First-principles data

formula & case & theory & remark & result \\
\hline
ferroelectric orthorhombic HfO2 & Mg_Hf, charge -1, spin 1/2, about C1 symmetry, nucleus: O with 2 Hf at 1.99 to 2.07 Å and 1 Mg at 2.15 Å, 2.67 Å from the atom with the most spin & HSE06 & this charge is never the stable one; the electron may be partly the host's own & isotropic ¹⁷O HFCC -6.21 MHz; ¹⁷O dipolar hyperfine coupling T (A∥ = a_iso + 2T) -6.40 MHz; ¹⁷O quadrupole coupling constant -1.04 MHz; η 0.46; spin density integrated over the atom's Voronoi cell 0.035 electrons; Ns↑ − Ns↓ in the atom's PAW sphere 0.001 electrons \\
α-cristobalite SiO2(101) with a single-silanol density of 4.9 nm⁻² & band of the rock of CH3 bonded to N (mixed with the bend of OH bonded to Si; antisymmetric N-C stretch of CH3 bonded to N; the 3rd highest in wavenumber of 3 such; one mode per cell) at the reacting site after the step O-H* + Mo(NMe2)4 → O-Mo(NMe2)3* + HNMe2, cell covering 1.6 square nanometres & PBEsol & not checked against measurements; the product may have lower forms & IR intensity per cell from the dynamic dipole normal to the surface 1.4 km/mol \\